r²SCAN gives Ir5ZnAl4 [P4/mmm] a density of states N(E) averaged over approximately E_F ± 0.4 eV of 0.144 states/eV per atom.
r²SCAN predicts that LaY3Te4 [Cmmm] has a density of states N(E) averaged over approximately E_F ± 0.4 eV of 0.612 states/eV per atom.
r²SCAN gives neutral Co on the Pt site (5-fold site) in Ca2CoPt3Si4 [P-4m2] (30-atom cell) a density of states N(E) averaged over approximately E_F ± 0.4 eV of 0.461 states/eV per atom, a spin polarisation in the vicinity of the Fermi level of 1.62 % and a largest local magnetic moment (spin contribution) of 1.020 Bohr magnetons.
r²SCAN+rVV10 predicts that IrNi3GeSi3 [R3] has a density of states N(E) averaged over approximately E_F ± 0.4 eV of 0.307 states/eV per atom.
r²SCAN+SOC predicts that YPdZnGe2 [I-4m2] has a density of states N(E) averaged over approximately E_F ± 0.4 eV of 0.207 states/eV per atom.
GGA-PBEsol predicts that InGa2N2As [Imm2] has a density of states N(E) averaged over approximately E_F ± 0.4 eV of 0.160 states/eV per atom.
r²SCAN gives MgScPt4Si2 [Amm2] a density of states N(E) averaged over approximately E_F ± 0.4 eV of 0.284 states/eV per atom.
HSE12s gives CaMnIrGe2 [I-4m2] a density of states N(E) averaged over approximately E_F ± 0.4 eV of 0.325 states/eV per atom, a spin polarisation in the vicinity of the Fermi level of 22.02 % and a largest local magnetic moment (spin contribution) of 4.297 Bohr magnetons.
HSE06+D3(BJ) predicts that a neutral Se vacancy (site 1 of 3) in Pt5S4Se3Te3 [P1] (30-atom cell) has a density of states N(E) averaged over approximately E_F ± 0.4 eV of 0.175 states/eV per atom.
HSE predicts that Hf2Zr4FeSn2 [Amm2] has a density of states N(E) averaged over approximately E_F ± 0.4 eV of 0.659 states/eV per atom and an alloy formation enthalpy from the P-62m parent compounds Zr6FeSn2 and Hf6FeSn2 of 19.60 meV per atom.
WC gives SrAu2Sn2 [P-1] a density of states N(E) averaged over approximately E_F ± 0.4 eV of 0.391 states/eV per atom.
HSE gives substitutional Zn on the Ga site (site 2 of 3) in Y2RuNi3Ga4 [P-4m2] (1 in 16) a density of states N(E) averaged over approximately E_F ± 0.4 eV of 0.410 states/eV per atom.
r²SCAN+SOC gives substitutional Fe on the Pt site (site 3 of 3) in NbV4Pt5 [P4/mmm] (20% Fe) a density of states N(E) averaged over approximately E_F ± 0.4 eV of 0.857 states/eV per atom.
HSE gives In substituting for Ga (site 1 of 3) in Sr2Au3Ga4Sb [C222] (1 in 12) a density of states N(E) averaged over approximately E_F ± 0.4 eV of 0.327 states/eV per atom.
HSE gives Y6SiTe3Se2 [C2/m] a density of states N(E) averaged over approximately E_F ± 0.4 eV of 0.338 states/eV per atom.
GGA-PBEsol gives substitutional Li on the Cu site (next to 8 Cu and 4 Ga) in AuCu5Ga2 [I4/mmm] (1 in 20) a density of states N(E) averaged over approximately E_F ± 0.4 eV of 0.299 states/eV per atom.
HSE gives substitutional Rh on the Mn site in Heusler MnCo2Si [Fm-3m] (1 in 8) a density of states N(E) averaged over approximately E_F ± 0.4 eV of 0.192 states/eV per atom, a spin polarisation in the vicinity of the Fermi level of 56.22 %, a net μ_spin per cell of 42 Bohr magnetons and a largest local magnetic moment (spin contribution) of 3.525 Bohr magnetons.
r²SCAN gives ZrNiSi [Imm2] a density of states N(E) averaged over approximately E_F ± 0.4 eV of 0.544 states/eV per atom.
r²SCAN+SOC gives Ba4In2O [P21/m] a density of states N(E) averaged over approximately E_F ± 0.4 eV of 0.720 states/eV per atom.
r²SCAN+D3(BJ) predicts that Fe substituting for V (next to 6 Se) in Mo2V2S3Se5 [P3m1] (1 in 6) (remark: doubtful) has a density of states N(E) averaged over approximately E_F ± 0.4 eV of 0.197 states/eV per atom, a spin polarisation in the vicinity of the Fermi level of -32.89 %, a net μ_spin per cell of 2.991 Bohr magnetons and a largest local magnetic moment (spin contribution) of 1.912 Bohr magnetons.
rev-vdW-DF2 predicts that substitutional Lu on the Nb site in A15 Nb3Ir (1 in 24) has a density of states N(E) averaged over approximately E_F ± 0.4 eV of 0.736 states/eV per atom.
HSE gives substitutional Au on the Rh site in ScTiRh [P4/nmm] (1 in 8) a density of states N(E) averaged over approximately E_F ± 0.4 eV of 0.554 states/eV per atom.
OFR2 predicts that Ag substituting for Ni in Ni2Cu4Al9 [P-3m1] (1 in 6) has a density of states N(E) averaged over approximately E_F ± 0.4 eV of 0.237 states/eV per atom.
SG4 gives neutral Ti on the Hf site (site 2 of 3) in Hf5TiC2N4 [P-3m1] (36-atom cell) a density of states N(E) averaged over approximately E_F ± 0.4 eV of 0.281 states/eV per atom.